DFT results

| formula | symmetry | case | method | remark | ionization potential (IP) [eV] |
|---|---|---|---|---|---|
| (1 0 0) BaPdO3 surface | C2/m, #12 | 19.5 Å film | HSE06 | - | 4.92 |
| (0 1 0) MgCuInTe3 surface | Cm, #8 | 6.6 Å film | GGA-PBEsol | - | 4.88 |
| (1 1 0) Cs4CrTe4 surface | I-42m, #121 | 5.3 Å film | BEEF-vdW | - | 3.61 |
| (11-20) AcGaF6 surface | R-3m, #166 | 10.7 Å film | r2SCAN+D4 | - | 9.42 |
| Mg2ZnTe3 | Cc | (010) surface, 13.4 Å film | HSE06 | - | 6.21 |
| (1 0 0) Sr2CuGe2O7 surface | P-42_1m, #113 | 4.1 Å film | r2SCAN+D3(BJ) | - | 5.22 |
| ZrSSe | P2/m, #10 | freestanding sheet, 3 layers | HISS | - | 6.81 |
| TaMoReS6 | Cm, #8 | freestanding sheet, 1 layer | LDA | - | 5.75 |
| LaNiO6I | P312 | (11-20) surface, 7.8 Å film | HSE06 | - | 6.66 |
| W3S4Te2 | Cm, #8 | freestanding sheet, 2 layers | HLE16 | doubtful | 4.41 |
| (10-10) AlSiO3 surface | P-31m, #162 | 16.4 Å film | vdW-DF3-opt2 | - | 6.12 |
| (1 0 0) Sr2Ti2AsSbOF2 surface | I4mm, #107 | 4.0 Å film | HSE06 | - | 3.51 |
| HfSnPtSe6 | - | sheet | GGA-PBEsol | - | 5.69 |
| (0 1 0) In3Ga2As4Sb surface | Cm, #8 | 4.2 Å film | r²SCAN | - | 5.30 |
| (1 1 0) PdTl2Cl6 surface | Fm-3m, #225 | 13.7 Å film | GGA-PBEsol | - | 7.06 |
| (0 1 0) ScGaN2 surface | C2/m, #12 | 6.2 Å film | HSE06 | doubtful: the cells may differ in a second way, such as a distortion that only some of them made, so their differences needn't come from the stated change | 4.64 |
| Cd4S3Te | R3m | (11-20) surface, 8.5 Å film | SG4 | - | 5.49 |
| CdI2-type CaI2 | P-3m1, #164 | freestanding sheet, 1 layer | rVV10 | - | 6.71 |
| LaZnPO | P4/nmm | (100) surface, 8.0 Å film | N12-SX | - | 4.07 |
| (11-20) NaLuO2 surface | R-3m, #166 | 9.9 Å film | HSE12 | - | 5.37 |
| (0 1 0) Cs3IrF6 surface | C2/m, #12 | 6.4 Å film | HSE06 | - | 4.28 |
| (11-20) LaSF surface | P-6m2, #187 | 12.3 Å film | HSE12s | - | 5.81 |
| (1 0 0) Cd3Zn2Te5 surface | I-4m2, #119 | 8.9 Å film | r²SCAN | - | 5.47 |
| SiBiTe3 | R-3, #148 | freestanding sheet, 2 layers | r²SCAN | - | 5.28 |